First-principles data

ωB97X-V run on the transition state of the gas-phase ligand exchange Co(CH2CHCH2)(CO)3 + AlCl3 → CoCl(CO)3 + Al(CH2CHCH2)Cl2, singlet path, step 1 of 2 finished: Al–C distance (bond formed in the reaction) = 2.11 Å, Mayer bond index of the Al-C bond that the reaction creates = 0.68
ωB97X-D3(BJ) run on gaseous W(C6H6)(CO)3⁻, doublet, anion of: (benzene)tricarbonyltungsten finished: shortest central atom–ligand distance d(W–C) = 1.948 Å, center-to-ligand d_max(W–C) = 2.698 Å, smallest C–W–C bond angle = 84 °, maximum C–W–C valence angle = 89 °, smallest C-W-C6H6 angle = 119 degrees, largest C-W-C6H6 angle = 131 degrees
r²SCAN+rVV10//rev-vdW-DF2 run on surface reaction Ir(CH2CHCH)(CO)3_ads → Ir(CO)3_ads + CH2CHCH_ads over Ir(111) (remark: this method puts whole depositions too far uphill) finished: surface reaction energy ΔE, each adsorbate in its own cell = -0.59 eV
ωB97M-V//ωB97X-D3(BJ) run on reaction CF3CF=CHF(g) → CF3CCHF(g) + F(g), parent molecule: (Z)-1,2,3,3,3-pentafluoropropene (remark: not checked against measurements) finished: bond strength (BDE, 0 K) = 5.27 eV
r²SCAN+rVV10 run on Zr(NEtMe)4 adsorbed on Si(110), with one H on each top Si atom, 0.60 intact molecules per nm² finished: E_def(surface) = 0.01 eV, adsorbate deformation energy = 0.18 eV, interaction energy of adsorbate and substrate frozen in their adsorbed geometries = -0.86 eV, nonlocal dispersion component of E_ads = -0.63 eV
BEEF-vdW on rescaled rev-vdW-DF2 geometries run on Ni/Si-terminated NiSi(111) with one Ni atom 4.0 Å below the surface replaced by Hf, cell edges b₀ < a₀ < c₀ (remark: the same calculation in rev-vdW-DF2 missed its lab check on pure metals; metastable, as a structure with a displaced host atom lies lower) finished: Hf-on-Ni substitutional formation energy E_form with chemical potentials from the elemental solids (Ni ferromagnetic) = 1.82 eV
rev-vdW-DF2 run on CH3CH2CH(ads) on nitrogen-terminated ε-TaN(10-11) (remark: this method missed its lab check) finished: E_f (vs. CH4(g), H2(g)) = 1.06 eV
harmonic transition-state theory on r²SCAN+rVV10//rev-vdW-DF2 run on reaction cyclo[CH(SiH)CHCHCHCH]* → cyclo[CH(Si)CHCHCHCH]* + H* on Si-terminated TiSi(210) (axes b < c < a) (remark: the same calculation in rev-vdW-DF2 missed its lab check on barriers) finished: log10(k_1/s⁻¹), forward step, T = 200 °C = 6.9, log10(k_1/s⁻¹), forward step, T = 300 °C = 8.0, log10(k_1/s⁻¹), forward step, T = 400 °C = 8.8, log10 of the reverse rate constant in s⁻¹ at 300 °C, per site at unit coverages = 9.9
HSE06 run on β-Si3N4, Ti replacing Si (remark: the carriers may be the host's own; a charge may not be stable; a further charge may be stable; this method missed its lab check) finished: lowest stable net charge = -2 e
r²SCAN+rVV10 run on bare W(110), reaction RuCpEt(CO)2 → Ru(C5H5)(CO)2* + Et* (RuCpEt(CO)2 = dicarbonyl(cyclopentadienyl)(ethyl)ruthenium), 1.13 nm² cell (remark: this method missed its lab check on barriers) finished: E_a from the adsorbed state = 0.52 eV, apparent barrier (transition state vs. separated reactants) = -3.99 eV
r²SCAN+rVV10 run on unsupported (10-10) nanosheet of 6 cation layers taken from the wurtzite polymorph of ZnO (P6_3mc), surface cell: 2 × 1, adsorbates: none (remark: the same calculation in HSE06 missed its lab check; the k-mesh can miss a band edge) finished: depth of the bulk valence band maximum below the average of the two surface vacuum levels = 6.25 eV
r²SCAN+rVV10 run on wurtzite AlN with Sc on 25% of the cation sites, with the dopants filling whole columns along c, stress-free, Al36Sc12N48 cell finished: mean basal-plane Born effective charge of Al (⊥ c) = 2.61 e, mean c-axis Born effective charge of Al = 2.67 e, mean basal-plane Born effective charge of Sc (⊥ c) = 3.02 e, mean c-axis Born effective charge of Sc = 3.31 e, mean basal-plane Born effective charge of N (⊥ c) = -2.72 e, mean c-axis Born effective charge of N = -2.83 e
HSE06 ΔSCF on r²SCAN+rVV10 geometries run on α-cristobalite SiO2(101) surface with 4.9 Si-CH3 groups per nm², F atom (in ClF, which has no bond to the surface; bonded to Cl) of reacted ClF3 (split into ClF (with no bond to the surface), CH3F (with CH3 from the slab, with no bond to the surface) and F (on Si)), adsorbed at a surface density of 0.61 × 10¹⁴ per cm² (remark: not checked against measurements; other products may be lower; less sure, as electrons probably drifted into a level that the hole pulls down) finished: F 1s XPS chemical shift from gas-phase ClF3 (reference averaged over its chemically distinct F atoms bonded to Cl) = -0.99 eV
r²SCAN+rVV10//rev-vdW-DF2 run on dissociation of adsorbed CH3NHCH2 into adsorbed CH3NHCH and H on the Al/Co-terminated CoAl(110) surface (remark: the same calculation in rev-vdW-DF2 missed its lab check; the slab's lower magnetic state isn't used) finished: E_a from the adsorbed reactant = 0.26 eV
PBE0-D3(BJ) on r²SCAN+rVV10 geometries run on Si32C16O48H32 model of organosilicate glass (SiCOH) in which one bridge in four is CH2, reaction Si-O + HCl → Si-Cl + H-O of one molecule with one Si-O bond, site-averaged over 3 representative bonds (remark: the same calculation in r2SCAN+rVV10 missed its lab check on reaction energies; the glass is a bond-switching model; at some sites the attacked bond doesn't fully break) finished: ΔE_r with respect to the isolated gas molecule and the empty glass host (exothermic if < 0) = 1.09 eV
rev-vdW-DF2 run on Al(CH3)2Cl2 adsorbate on γ-phase TiAl(110) with Al termination (remark: some starts fell apart, so it may be short-lived) finished: minimum bond length from adsorbed-species chlorine to surface aluminum = 2.41 Å, longest Al-C bond length in the adsorbate = 1.96 Å, intra-adsorbate Al–Cl bond length = 2.32 Å
LAK on r²SCAN geometries run on amorphous Ga-Zn oxide (Ga:Zn = 1:5), Zn atom (bonded to 4 O; 3.93 Å from the defect) at an O vacancy holding one H (charge +1; as H on metal; the missing O was bonded to 1 Ga and 2 Zn; nearest metals Ga at 1.9 Å, Zn at 2.0 Å, Zn at 2.6 Å, Zn at 2.8 Å and Zn at 2.9 Å) (remark: such values missed their lab check; a learned potential made the glass; includes a lasting rearrangement of the glass) finished: ⁶⁷Zn C_Q = 28.0 MHz
ωB97X-D3(BJ) run on post-reaction complex of the ligand exchange Si(CH3)4 + AlH3 → SiH(CH3)3 + AlH2(CH3) in the gas phase, spin multiplicity 1 finished: Al–C distance (bond formed in the reaction) = 1.96 Å, Mayer bond index of the Al-C bond that the reaction creates = 1.06
r²SCAN+rVV10 run on amorphous Si2N2O with 1.7 NH2, 3.4 OH and 3.4 NH per nm², band of the O-H stretch of hydrogen-bonded OH bonded to Si (the higher in wavenumber of 2 such; one mode per cell), 1.2 nm² cell (remark: one small patch, and a learned potential made the glass) finished: average length of the stretching bonds = 0.968 Å, bond-parallel Cartesian force constant k_∥ between the two bonded atoms = 45.2 eV/Å², hydrogen-bonded H···O separation = 1.83 Å
scalar-relativistic MP2 run on isolated neutral B–C atom pair, ΔE = E_pair − ΣE_atom, lowest electronic state identified (remark: not checked against measurements; less sure, as one determinant describes the pair poorly) finished: pair interaction energy at an interatomic distance of 0.8 Å = 20.23 eV
ωB97M-V/C-PCM//B3LYP-D4 run on breaking of the Si-O bond in a cluster model of SiO2, Si(OH)3-OSi(OH)F2, by HF with H3O⁺ participation in the aqueous phase, with 3 extra water molecules treated explicitly, 1 mol L⁻¹ preassembled etchant, via an associative pathway (remark: this method missed its lab check; in ωB97M-V/SMD it lies below a neighboring minimum, so is no barrier from that side) finished: Gibbs energy ΔG of transition state 2 (transfer of hydrogen) relative to the infinitely separated reactants at 25 °C = 30.4 kJ/mol
r2SCAN run on Mo (Im-3m), free-standing 0.67 nm thick (110) film, 3 atomic layers thick, top surface covered by an ordered chlorine overlayer at 7.1 atoms nm⁻², T = 300 K, current ∥ [001] (remark: not checked against measurements; the adsorbed atoms are so close that they probably repel and overlap) finished: width-normalized ballistic conductance at ΔE_F = -0.2 eV = 9.73 G₀/nm, width-normalized ballistic conductance at ΔE_F = -0.1 eV = 9.68 G₀/nm, width-normalized ballistic conductance at ΔE_F = +0.1 eV = 8.80 G₀/nm, width-normalized ballistic conductance at ΔE_F = +0.2 eV = 8.88 G₀/nm
rev-vdW-DF2 run on an adlayer of atomic I on Al/Rh-terminated RhAl(110), 1.01 nm² cell (remark: not checked against measurements) finished: average formation energy per adsorbate with respect to I2 gas, 6.9 adsorbates/nm² = -1.50 eV, average formation energy per adsorbate with respect to I2 gas, 7.9 adsorbates/nm² = -1.32 eV
HSE06 run on 4H-SiC (P63mc), F on C's site next to a vacancy of Si, on the hexagonal site of Si and the quasi-cubic site of C, net spin 2 μB at charge +1 and 1 μB at charge 0, in a metastable form at charge 0 (remark: the carrier changes its orbital on the way; from an extrapolated curve; such barriers missed their lab check, and real ones can be far lower) finished: classical electron-capture energy barrier from the crossing of the configuration-coordinate curves, initial charge +1 = 0.63 eV
r²SCAN on r²SCAN+rVV10 geometries run on Ru(0001) with one hcp-bound O atom per four top-layer Ru atoms (2×2 periodicity), C atom (in C3H9Si; bonded to 3 H and Si; one of 3 alike) of the adsorbed product of the step SiMe3(NMe2) → SiMe3* + NMe2*, adsorbed at a surface density of 0.99 × 10¹⁴ per cm² (remark: the product may have lower forms; the hole is probably overscreened in this small cell) finished: final-state Bader charge of C, including the core-hole charge = -1.42 e, number of electrons gained by the adsorbate on core-hole formation from Bader analysis, which overestimates the charge transfer = 0.34
HSE06 ΔSCF on r²SCAN+rVV10 geometries run on pristine p(2×2)-reconstructed Ge(100) with buckled dimers, Cl atom (in Cl3Hf; bonded to Hf, and to Ge of the surface) of the adsorbed product of the step HfCl4 → HfCl3* + Cl*, adsorbed at a surface density of 0.78 × 10¹⁴ per cm² (remark: its lab check passed, but had no case like this; the product may have lower forms) finished: chlorine 2p3/2 ionisation energy referred to the adsorbate-free surface's vacuum level after calibration against a single measured line = 204.16 eV
transition-state theory on r²SCAN+rVV10 run on a-Al2O3 (7.2 OH/nm²), reaction O-H* + WCl5 → O-WCl4* + HCl at a full inhibitor layer of aniline (bound by aniline + OH* → C6H6N* + H2O; 4.5 per nm²), in-plane cell area 1.11 nm², pressure of the gas 10 Pa (remark: not checked against measurements; from a constrained structure, not a true saddle; one patch of a glass that a learned potential made; the final products' energy is unknown; the slab has a lower form; with estimated vibrations) finished: log10 of net reaction events per site per second at 250 °C, disregarding competing reactions = -25.5, log10 of net reaction events per site per second at 400 °C, disregarding competing reactions = -20.0, log10 of net reaction events per site per second at 550 °C, disregarding competing reactions = -16.4
r²SCAN+rVV10 run on Cu2O(100) surface bearing 5.6 bridging OH groups per nm², representing the native oxide of copper, reaction O-H* + Mo(NMe2)4 → O-Mo(NMe2)3* + HNMe2 (Mo(NMe2)4 = tetrakis(dimethylamido)molybdenum), 1.43 nm² supercell finished: newly formed Mo-O bond length in the product = 1.91 Å
r2SCAN run on Mo substituting for Si at the coincidence interface of tetragonal MoSi2(110) with Ru(0001), one antisite per 1.24 nm² of interface, 7:19 surface-cell match, rotation angle 4.2°, Ru under 1.6% and 1.3% in-plane strain (remark: not checked against measurements; an idealized interface, with no sites tried inside the Ru; the conductor would break within itself first) finished: free-surface segregation energy from a substitutional site in bulk MoSi2 (negative if bound) (antisite atom on the Ru fracture surface) = -1.45 eV
r²SCAN-D4//PBE0-D3(BJ) run on the gas-phase reaction Mo(OMe)5 → MoH(OMe)4 + HCHO (remark: not checked against measurements; the saddle lies below the separated products) finished: enthalpy of activation at 298 K (one step) = 187.5 kJ/mol
LAK + Boltzmann transport with a constant mean free path run on Rh3In2S2 shandite, crystal structure from r2SCAN (remark: not checked against measurements) finished: three-axis average of the transverse orbital MR at a field-mean free path product of 100 T nm = 0.38 %, three-axis average of the transverse orbital MR at a field-mean free path product of 1000 T nm = 16 %, longitudinal orbital MR (three-axis average, field × mean free path = 100 T nm) = 0.23 %, longitudinal orbital MR (three-axis average, field × mean free path = 1000 T nm) = 9.3 %
HISS run on alpha-GaN, vacancy-Mn pair (V_Ga–Mn_Ga), M_tot = 1 μ_B at q = +2, M_tot = 2 μ_B at q = +1 (remark: the spin is unsure; may be a broken-symmetry spin state; this method missed its lab check) finished: (2+/1+) charge transition level above the VBM = 1.04 eV, (2+/1+) charge transition level below the CBM = 3.02 eV